DFT results

rev-vdW-DF2 gives strontium pyrovanadate in C2/m, No. 12 a hole mass (harmonic mean over directions) of 2.873 m_e.

PET-MAD-S 1.6 (machine-learned potential) gives monoclinic Cu2SiS3 in Cc a volume of 17.4 Å³ per atom.